Computed values

## ZrPdPt7 (space group #42)
AM05 results
density of electronic states g(E) within roughly 0.4 eV on either side of the Fermi level: 0.858 states/eV per atom

## ZrTiAu8 (space group #83)
r2SCAN+rVV10 results
density of electronic states g(E) within roughly 0.4 eV on either side of the Fermi level: 0.536 states/eV per atom